## tetragonal silicon disulfide
r2SCAN+rVV10 results
calculated band gap: 3.33 eV

## tetragonal KFe₂P₂ (I4/mmm)
DFT-r2SCAN results
V/N: 19.6 Å³/atom

## rhombohedral GdLuO₃ (R-3), temperature: 300
Boltzmann equation in PET-OMat, on a structure that the potential relaxed and DFT didn't results
relative coherence contribution to the lattice thermal conductivity at 300 K (BTE, machine-learned potential): 3.87 %
fraction of the scattering of heat-carrying phonons arising from four-phonon (4ph) processes at 300 K in a Boltzmann transport calculation with a machine learning interatomic potential (MLIP): 4.1 %
Λ at κ_cum/κL = 0.5 (MLP-based phonon BTE, 300 K): 71.6 nm
MLIP lattice thermal conductivity in the a direction at 300 K from the phonon BTE: 9.26 W/(m K)
κ_lat along the b axis at 300 K from the phonon Boltzmann equation with a machine-learned potential: 9.26 W/(m K)
c-axis lattice thermal conductivity at 300 K from the Boltzmann transport equation with a machine-learned potential: 8.28 W/(m K)

## monoclinic ordered CdAs₀.₅P₀.₅ (P2₁/c)
r2SCAN+rVV10 results
ΔEf: -0.13 eV atom⁻¹

## monoclinic BaPbLa₂Ga₂O₈(001) surface (P2/m)
DFT-r2SCAN results
ionization potential: 2.96 eV

## orthorhombic WRuOs (Ama2)
DFT-r2SCAN results
calculated band gap: 0.00 eV

## orthorhombic ZnCr₂N₃ (Immm)
DFT-r2SCAN results
calculated band gap: 0.00 eV

## tetragonal CoCuAl₃ (P4/nmm)
DFT-r2SCAN results
ΔEf: -0.34 eV atom⁻¹

## orthorhombic Mg₂MnAu₃Sb₃ (Imm2)
DFT-r2SCAN results
ΔEf: -0.39 eV atom⁻¹

## triclinic Rb₃As₄OBr₄Cl₂F₇ (P1)
DFT-r2SCAN results
ΔEf: -1.81 eV atom⁻¹

## tetragonal BaMg₂Ag₄ (I4/mmm)
DFT-r2SCAN results
incompressibility: 52 GPa

## orthorhombic LaMnB₄(111) surface (Cmmm)
DFT-r2SCAN results
surface energy per unit area: 1.80 J/m2

## hexagonal Rb₃BSe₃(10-12) surface (P6₃/m)
DFT-r2SCAN results
surface energy per unit area: 0.20 J/m2

## orthorhombic TcRh (Pmma), spin-orbit: if heavy
anisotropic Eliashberg theory in r2SCAN results
superconducting transition temperature from anisotropic Eliashberg theory in r2SCAN, including any correction for spin-orbit coupling: 0.2 K

## monoclinic Ca₂Ti₃O₈ (C2/m)
DFT-HSE06 results
V/N: 12.3 Å³/atom

## inverse spinel magnesium indium sulfide (Imma), bands: hse06, direction: fastest, kelvin: 300, field: 100, length: 50
ensemble Monte Carlo (on r2SCAN's valleys corrected by HSE06) results
μe along the field (Monte Carlo): 500 cm²/(V s)